DFT results

formula; space group; case; functional; remark; gallium-69 contact hyperfine constant [MHz]; dipolar hyperfine coupling T(⁶⁹Ga) (A∥ = A_iso + 2T) [MHz]
wurtzite GaN; P63mc; Cd on Ga's site next to Si on Ga's site, charge +1, spin 1/2, about C1 symmetry, nucleus: Ga with 4 N at 1.92 to 1.99 Å, 1.95 Å from the atom with the most spin; r²SCAN on HSE06 geometries; "the isotropic part lacks core polarization; in a test radical the isotropic part was over 25% off the all-electron value"; -77.4; 1.45
monoclinic gallium sesquioxide; -; Be_Ga–V_Ga center, charge -1, spin 1/2, on the Ga site with 4 O at a mean 1.84 Å and the Ga site with 6 O at a mean 2.00 Å, about C1 symmetry, nucleus: Ga with 6 O at 1.89 to 2.20 Å, 2.2 Å from the atom with the most spin; PBEsol on HSE06 geometries; "this charge is never the stable one; the ground state is unsure; the isotropic part lacks core polarization"; -16.8; 1.44